We ran r2SCAN on an As dopant on a Cu site in orthorhombic Cu₂ZnSiSe₄ (1 in 8) and found that its substitution energy is 2.49 eV.
We ran PBEsol on Lu₄NO₃ (Pm-3m) and found that its density of states N(E) averaged over approximately E_F ± 0.4 eV is 0.303 states/eV per atom.
We ran HSE06 on the (10-10) RhCu₅ surface (R32) (3.8 Å film) and found that its vacuum work function is 4.54 eV.
We ran HSE12s on a (0001) film of NiCu2Al2 (about 10 Å thick (on the ordered crystal's own axes), with In for the outermost Al) and found that its density of states N(E) averaged over approximately E_F ± 0.2 eV is 0.363 states/eV per atom.
When a neutral C vacancy (site 4 of 8) in TiSi7C8 (Cm) (32-atom cell) is calculated with HSE06, the calculated maximum bandgap in the neighbourhood of the Fermi energy is 1.324 eV and the calculated ε(lowest unoccupied) − ε(highest occupied) is 0.000 eV.
When the (001) surface of MgZr3 (Pmmn) (11.0 Å film) is calculated with EAM (force field), the surface energy γ is 1.23 J m⁻².
When Au₁₂Ge (Im-3) is calculated with SOGGA (remark: doubtful: it includes the strain energy of another functional's geometry), the E_f is 0.08 eV/atom.
When the (11-20) InAsF₆ surface (R-3) (3.8 Å film) is calculated with r²SCAN+SOC, the electron affinity is 3.27 eV.
We ran HISS on a 2D sheet of NiRe₂O₈ (P-3m1) (2 layers) and found that its magnetization M is 0.18 μB per atom.
When a (110) film of TiTe4 (about 14 Å thick, with Se for the outermost Te) is calculated with HSE06, the calculated VBM–CBM gap is 0.00 eV.
We ran LDA on Po (R-3m) (remark: doubtful) and found that its density of states N(E) averaged over approximately E_F ± 0.2 eV is 0.562 states/eV per atom and its Fermi-surface average of v_F is 16.53 10⁵ m/s.
We ran HSE06 on neutral B at an interstitial site in YFeIn₅ (P4/mmm) (28-atom cell, from the pure elements) (remark: doubtful: it includes the strain energy of another functional's geometry) and found that its defect formation energy is 2.17 eV.
When a neutral H interstitial in KHBr2 (P63/mmc) (32-atom cell) is calculated with r2SCAN (remark: doubtful: two programs disagree under PBEsol), the cell spin magnetic moment is 1 μB and the largest local magnetic moment (spin contribution) is 0.424 μB.
When a neutral Cu self-interstitial in Ca₂CuN₂ (I4/mmm) (25-atom cell, from the pure elements) is calculated with PET-MAD-S 1.6 (machine-learned potential), the defect formation energy is 1.15 eV.
When a neutral vacancy on the O sublattice (6-fold site) in Ba₆HfO₈ (Fm-3m) (30-atom cell) is calculated with rMS-RPBEl (remark: doubtful: the moment doesn't fit the electron count, so bands are partly filled on this k-mesh), the cell spin magnetic moment is 0.538 μB and the largest local magnetic moment (spin contribution) is 0.019 μB.
When a neutral Sr vacancy (site 2 of 2) in Sr3Ti2SnO9 (P-3m1) (30-atom cell) is calculated with r2SCAN, the avg. 1NN radial relaxation around the defect (+ outward, − inward) is 0.039 angstrom and the largest host-atom relaxation distance is 0.110 angstrom.